First-principles data

We ran HSE06 hybrid DFT on a (010)-oriented surface of TiMo3 (Cmmm) (thickness t = 6.7 Å) (remark: doubtful: it includes the strain energy of another functional's geometry) and found that its surface energy γ is 3.02 J/m2.
We ran r2SCAN meta-GGA on a neutral vacant Mo site (Va_Mo) in MoRh7 (Fm-3m) (supercell size: 32 atoms, chemical potential limit: Mo-rich) and found that its E_f is 1.29 eV.
We ran r2SCAN+rVV10 on I on the At site (I_At) in GeBrAt (P3m1) (1 out of 9) and found that its substitutional energy is -0.25 eV.
We ran vdW-DF3-opt2 on a (100)-oriented film of WPd3 (film thickness ca. 9 Å, {0001} surface in the underlying hexagonal setting, Au substitution at the outermost Pd positions) and found that its work function is 5.39 eV.
When Ge2Sb2Se5 (Cm) is calculated with PET-MAD-S 1.6 (machine-learned potential), the volume is 27.0 Å^3/atom.
When ordered Mg2Sn0.5Ge0.5O4 (F-43m) is calculated with r2SCAN+D3(BJ), the electron effective mass is 0.33 m_e.
When a (100)-oriented surface of CaRuIrSi2 (I-4m2) (thickness t = 8.2 Å) is calculated with HSE06 hybrid DFT, the calculated band gap is 0.00 eV.
When Ge on the Si site (Ge_Si) in Ag2CdSiS4 (Pmn21) (1 out of 4) is calculated with GGA-PBEsol, the substitutional energy is 0.98 eV.
When neutral O in an interstitial position (O_i) in BaGa2Si2 (Cmcm) (30-atom host supercell, chemical potentials taken from the elemental phases) is calculated with r2SCAN+rVV10, the E_f is -3.72 eV.
When MnFePt6Ni (Fmm2) is calculated with HSE06 hybrid DFT (remark: doubtful: it includes the strain energy of another functional's geometry), the E_mix (ref. Mn2Pt6Ni and Fe2Pt6Ni, both Fmmm) is -3.568 meV atom⁻¹.
We ran GGA-PBEsol on a (11-20)-oriented film of ordered Mg0.25Cd0.5Hg0.25Te (around 9 angstroms thick, outermost tellurium swapped out for selenium) and found that its VBM depth below vacuum is 5.48 eV.
When a neutral Ge antisite on the Te site (Ge_Te) (next to 2 Ag, 1 Ge and 3 Sn) in ordered AgSn1.5Ge0.5Te3 (P-1) (36-atom host supercell) is calculated with HISS, the N(E) within ~0.4 eV of E_F is 0.275 states/eV per atom.
When a neutral V vacancy in Hf3Zr2VN6 (P4mm) (48-atom cell, from the pure elements) is calculated with PET-OMat-S (machine-learned potential) (remark: not the ground state), the E_f is 0.31 eV.
When ordered Na0.75Li0.25BC (P-6m2) is calculated with LAK, the volume is 9.1 Å^3/atom.
When La6GaSb2 (P-62m) is calculated with SevenNet-l3i5 (machine-learned potential) (remark: without LO-TO splitting), the highest-frequency Γ mode without LO–TO splitting is 150 cm^-1.
We ran GGA-PBEsol on a (110)-oriented surface of Hf5Fe4Zn (P4/mmm) (thickness t = 6.6 Å) and found that its work function is 4.32 eV.
We ran GGA-PBEsol on Ti7Ni3 (P63mc) and found that its wavenumber of the lowest-lying optical phonon at the Brillouin zone centre (negative if imaginary) is 67.34 cm^-1.
We ran DFT-LDA on TiAu8 (I4/mmm) and found that its N(E) within ~0.4 eV of E_F is 0.700 states/eV per atom.
When In2V2O7 (C2/m) is calculated with GGA-PBEsol, the bulk modulus B_0 is 141 GPa.
We ran GGA-PBEsol on a (010)-oriented surface of Sc6SbSe5 (C2/m) (thickness t = 5.8 Å) and found that its surface energy γ is 1.00 J/m2.
When Sc3Ag3TeSe5 (P31m) is calculated with PET-MAD-S 1.6+D3(BJ) (machine-learned potential), the bulk modulus B_0 is 69 GPa.
We ran GGA-PBEsol on a neutral Au antisite on the Si site (Au_Si) in RbAu3Si (R3) (35-atom host supercell) and found that its calculated gap between the highest occupied and lowest unoccupied levels is 0.000 eV.
When a (001)-oriented surface of Au5Sn4 (I4/m) (thickness t = 8.1 Å) is calculated with HSE06 hybrid DFT (remark: doubtful), the N(E) within ~0.2 eV of E_F is 0.352 states/eV per atom.
When a neutral Cs self-interstitial (Cs_i) in CsMnO6At (P312) (27-atom host supercell) is calculated with GGA-PBEsol, the calculated widest gap in the density of states around E_F is 0.573 eV and the calculated gap between the highest occupied and lowest unoccupied levels is 0.015 eV.